Calculated properties

Calculations on La2Mg16Sn (No. 160) with r2SCAN meta-GGA yield a modulus of rigidity of 33.1 GPa, a Young's modulus of 78.2 GPa, a Poisson's ratio ν of 0.18, a volumetric mass density of 2.79 g cm⁻³, a bulk modulus of 40.9 GPa and a universal anisotropy factor A_U of 0.04.
With r2SCAN meta-GGA, we obtain for Mg4Sc3S8 (C2/m) a modulus of rigidity of 55.2 GPa, a Young's modulus of 135 GPa, a Poisson's ratio ν of 0.22, a volumetric mass density of 2.89 g cm⁻³, a bulk modulus of 81.7 GPa and a universal anisotropy factor A_U of 0.10.
Calculations on Ti3P-type Nb3Si (P42/n) with r2SCAN meta-GGA yield a modulus of rigidity of 77.3 GPa, a Young's modulus of 204 GPa, a Poisson's ratio ν of 0.32, a volumetric mass density of 7.49 g cm⁻³, a bulk modulus of 190 GPa and a universal anisotropy factor A_U of 0.36. As measured, it has a density of 7.53 g/cm³ (Ti3P type).
Calculations on β-ITe with r2SCAN+rVV10 yield a modulus of rigidity of 8.6 GPa, a Young's modulus of 21.7 GPa, a Poisson's ratio ν of 0.26, a volumetric mass density of 5.46 g cm⁻³, a bulk modulus of 14.4 GPa and a universal anisotropy factor A_U of 2.4. In the lab, it shows a density of 5.57 g/cm³ (β, single crystal, observed density, direct density measurement).